Simulation summary

HfZrO4 [I41/a]
functional: PBEsol
remark: without LO-TO splitting
highest optical phonon frequency at Γ: 700 cm^-1

Hf2 O8 Ti1 V1 [C2/m]
functional: PET-OMat-S (machine-learned potential)
remark: without LO-TO splitting
highest optical phonon frequency at Γ: 769 cm^-1

Al2 Cu1 Ru1 [P4/mmm]
functional: r2SCAN
remark: without LO-TO splitting
highest optical phonon frequency at Γ: 421 cm^-1

Hg2Sn2STe3 [Pmmm]
functional: PET-OMAD-S (machine-learned potential)
remark: without LO-TO splitting
highest optical phonon frequency at Γ: 154 cm^-1